Simulation summary

native oxide of Co metal (wurtzite CoO(0001) model, 5.7 bridging OH groups per nm²), reaction MoCl5 → MoCl4* + Cl* at a full inhibitor layer of butylphosphonic acid (bound by BuPO3H2 → PC4H10O3* + H*; 2.8 per nm²), less one molecule per cell,, 1.40 nm² surface unit cell, gas-phase pressure of 10 Pa; transition-state theory on rev-vdW-DF2//r²SCAN+rVV10 (remark: not checked against measurements; a surface atom is drawn up, over an unknown barrier; from a constrained structure, not a true saddle; in the adsorbed product the ligand only bridges to the surface; its electronic state is in doubt; the product can fall back, so it assumes a further step that takes 1 s; this method nearly closes the oxide's gap; with estimated vibrations); log10 of the net rate per site in s⁻¹ at 250 °C, ignoring competing reactions: 4.0; log10 of the net rate per site in s⁻¹ at 400 °C, ignoring competing reactions: 1.9; log10 of the net rate per site in s⁻¹ at 550 °C, ignoring competing reactions: -0.9
bare Ru(0001), bis(cyclopentadienyl)dimethylhafnium adsorbed on a full inhibitor layer of bis(dimethylamino)dimethylsilane (bound by SiMe2(NMe2)2 → SiC6H17N2* + ½ H2; 1.9 per nm²), 1.57 nm² cell; r²SCAN+rVV10 (remark: not checked against measurements); energy change on adsorption of the intact molecule (negative if bound): -0.68 eV